Q: What does r²SCAN+D3(BJ)-ATM give for monoclinic Ca₂MgTeO₆ (C2/m)?
A: The ε(0) is 15.3.

Task: estimate the SOGGA11 result for hexagonal Pd₂Cu₃In₃ (P6̄2m).
Answer: electronic density of states near the Fermi level (within about 0.2 eV) 0.237 states/eV per atom